Simulation summary

Within r2SCAN+SOC, the (001) surface of Y2SiSe (I41/amd) (8.6 Å film) is found to have an electron work function of 3.61 eV. Within rev-vdW-DF2, a two-dimensional (2D) nanosheet of monoclinic SbVS₄ (P2/m, #10) (1L) is found to have an electron work function of 5.89 eV. Within r²SCAN, a (110)-oriented surface of tetragonal Zr₂Ti₂VN₅ (I4mm, #107) (d_slab = 8.7 Å) is found to have an electron work function of 2.39 eV. Within HSE12s, a (110)-oriented surface of tetragonal Fe₂Co (I4/mmm, #139) (d_slab = 4.0 Å) (remark: doubtful: the cells may be in different spin or electronic states, so their differences needn't come from the stated change) is found to have an electron work function of 4.30 eV. Within r2SCAN+D3(BJ)-ATM, the (11-20) surface of Ge3C (R-3m) (9.1 Å film) is found to have an electron work function of 4.61 eV. A slab model of the (110) surface of ZrAuZn₂ (≈9-Å-thick layer) was studied in HSE, where its electron work function equals 4.25 eV. A (010)-oriented surface of monoclinic SrY₂Ni₄Ga₂ (C2/m, #12) (d_slab = 6.1 Å) was studied in GGA-PBEsol, where its electron work function equals 3.40 eV. A slab model of the (101) surface of TaRu₃Ge₂ (about 11 Å thick, orientation given in the ordered crystal's axes, with platinum in place of the outermost ruthenium) was studied in SCAN+rVV10, where its electron work function equals 5.17 eV. The (0001) surface of Sc4Ir2Rh (R-3m) (7.3 Å film) was studied in GGA-PBEsol, where its electron work function equals 2.81 eV. The (100) surface of CaMnFeSi2 (I-4m2) (7.7 Å film) was studied in GGA-PBEsol, where its electron work function equals 3.94 eV. The (001) surface of CoNi4 (I4/m) (3.5 Å film) was studied in PBEsol+SOC, where its electron work function equals 5.03 eV. A (10-10)-oriented surface of hexagonal TiTaAl (P6₃/mmc, #194) (d_slab = 15.8 Å) was studied in LDA, where its electron work function equals 3.73 eV.